{"formula": "cubic B3Ca4LiN6", "sg": "#229", "xc": "HSE", "calculated electronic band gap [eV]": 3.35}
{"formula": "orthorhombic BeCN2", "sg": "#36", "xc": "r2SCAN+rVV10", "calculated electronic band gap [eV]": 1.24}
{"formula": "trigonal Fe4Al2O9 (iron aluminum oxide)", "sg": "#165", "xc": "HSE", "calculated electronic band gap [eV]": 3.21}
{"formula": "Ti2GaSi", "sg": "P4/mbm", "case": "no spin", "xc": "r²SCAN", "calculated electronic band gap [eV]": 0.00}
{"formula": "rhombohedral BaCa2F4HMnP", "sg": "#160", "xc": "HSE", "calculated electronic band gap [eV]": 2.63}
{"formula": "triclinic BiO6SiV", "sg": "#1", "xc": "r2SCAN+rVV10", "calculated electronic band gap [eV]": 2.40}
{"formula": "orthorhombic K2NiAs2 (potassium nickel arsenide)", "sg": "#63", "xc": "r2SCAN+rVV10", "calculated electronic band gap [eV]": 0.33}
{"formula": "monoclinic N10O2TiW6", "sg": "#12", "xc": "HSE", "calculated electronic band gap [eV]": 0.82}